Compound; Symmetry; System; Theory; Result
Heusler MnCo2Si; Fm-3m; Zr substituting for Co, 1 in 16; DFT-PBEsol; "electronic DOS in a window of about ±0.4 eV centered on the Fermi energy 0.498 states/eV per atom; spin polarization near E_F 22.26 %; M_tot per cell 37.18 μ_B; largest on-site spin moment 2.893 μ_B"
triclinic GeSi3C3Sn; P1, No. 1; N_C (site 6 of 6), 1/12 substitution; DFT-r2SCAN; electronic DOS in a window of about ±0.4 eV centered on the Fermi energy 0.142 states/eV per atom